formula & symmetry & theory & volume [Å³/atom] \\
\hline
lithium tin oxide Li$_2$SnO$_3$ & C2/m & r2SCAN+rVV10 & 10 \\